DFT results

Calculations on a pair of H atoms occupying interstitial sites in Mo (Im-3m) (108-site supercell) with r2SCAN meta-GGA yield a distance between the two hydrogen atoms in the most energetically favorable arrangement found of 3.14 angstrom.

Calculations on the transition state of the gas-phase oxidative addition MoHCp(CO)2 + H2 → MoH3Cp(CO)2 (singlet path, step 2 of 2) with ωB97X-D3(BJ) yield an interatomic distance for the H–H bond that undergoes cleavage of 1.32 angstrom, a MBO(H–H), bond broken by the reaction of 0.18, a separation of the molybdenum and hydrogen atoms between which the reaction forms a bond of 1.70 angstrom and a Mo-H MBO (bond formed on reaction) of 0.67.